Co2AlSi2 (P-3m1), Cr on the Al site, 1 out of 6
functional: r2SCAN meta-GGA
substitution energy: 1.65 eV

ScCrO3 (Pnma)
functional: HISS
remark: not the ground state
net magnetic moment: 0.60 μB per atom

Mg3Y3AgCuZn (P-6)
functional: MS0
density of states within about 0.4 eV of the Fermi level: 0.800 states/eV per atom

Mg2Hg8SeS7Te2 (C2)
functional: SevenNet-0+D3(BJ) (machine-learned potential)
highest zone-centre vibration of the computed cell: 323.8 cm⁻¹
energy of mixing from MgHg4S4Te and MgHg4Se4Te in the I-4m2 structure: -5.813 meV/atom

Mg2SeIBr (C2/m)
functional: PBEsol+D3(BJ)
volume: 24.6 Å³ per atom

Cu2HgGeS3Te (Cm), Sb substituting for Te, 1 in 4
functional: r2SCAN meta-GGA
net spin moment of the cell: 0.903 μB
largest spin moment on one atom: 0.153 μB

In3P2As (C2), neutral vacant P site (site 1 of 3), periodic cell with 36 atoms
functional: r2SCAN meta-GGA
remark: doubtful: a missing or small moment may come from starting with too little spin, or none
computed gap between filled and empty levels: 0.000 eV

Rb2Cu2STe (Amm2), Sb on the S site, 1 out of 6
functional: r2SCAN meta-GGA
substitution energy: 2.44 eV

Zr4NbPd3, (110) film, about 7 Å thick, with Pt for the outermost Pd
functional: HSE06 hybrid DFT
density of states within about 0.2 eV of the Fermi level: 1.043 states/eV per atom

CoPS (Pmn21)
functional: mBEEF
hole mass (harmonic mean over directions): 0.386 m_e

MgZn3Se2Te2 (Cm)
functional: r2SCAN meta-GGA
lattice constant a: 14.07 Å
lattice constant b: 4.212 Å
lattice constant c: 7.318 Å
β of the conventional cell: 99.85 °

AlCl3, Pb on the Al site in a sheet, 1 out of 8
functional: HISS
ionization potential: 7.66 eV

La3IrSn3Ge2 (P-62m), (10-10) surface, 13.2 Å film
functional: BLYP
remark: doubtful: it includes the strain energy of another functional's geometry
surface energy: 0.34 J/m²

Ti2RhS4 (C2/m)
functional: DFT-LDA
density of states within about 0.2 eV of the Fermi level: 0.531 states/eV per atom

LaAg2Sn (P63/mmc), Pb on the Sn site, 1 out of 8
functional: r2SCAN meta-GGA
substitution energy: 0.31 eV

LaPtAs (P63/mmc), neutral vacant La site (site 1 of 2), periodic cell with 36 atoms
functional: r2SCAN+rVV10
density of states within about 0.4 eV of the Fermi level: 0.331 states/eV per atom

Y6RuGa2 (P-62m), (10-10) facet, 13.4 Å thin film
functional: r2SCAN meta-GGA
mean distance to the nearest neighbour: 2.960 Å
distance between the film's outermost nuclei: 11.92 Å
shortest distance between two atoms: 2.876 Å

In6N3PAs2 (P31m)
functional: DFT (PBEsol)
formation energy: 0.10 eV per atom

ZnMnSiO5 (P-1), neutral vacant O site (site 5 of 5), periodic cell with 32 atoms
functional: HSE06 hybrid DFT
remark: not the ground state
computed gap between filled and empty levels: 2.219 eV
net spin moment of the cell: 14 μB
largest spin moment on one atom: 3.432 μB

Ba5As2 (P-1), neutral vacant Ba site (3-fold site), periodic cell with 28 atoms
functional: r2SCAN+SOC
density of states within about 0.4 eV of the Fermi level: 0.819 states/eV per atom

PdCuAl2 (Fm-3m), (110) facet, 8.5 Å thin film
functional: MACE-MPA-0 (machine-learned potential)
surface energy: 1.03 J/m²

Ca2AuGa (Fm-3m), (110) facet, 7.6 Å thin film
functional: HSE06 hybrid DFT
remark: doubtful: it includes the strain energy of another functional's geometry
surface energy: 0.71 J/m²

La2BiSbO8 (I-4)
functional: SevenNet-0 (machine-learned potential)
volume: 15.1 Å³ per atom

Na2AgP (Cmcm)
functional: MS1
computed widest gap near the Fermi level: 0.864 eV
computed gap between filled and empty levels: 0.864 eV